Simulation summary

With HSE06, we obtain for a (101) surface slab of RbIF (about 8 Å thick (on the ordered crystal's own axes), with Na for the outermost Rb) a calculated smallest direct gap of 2.508 eV.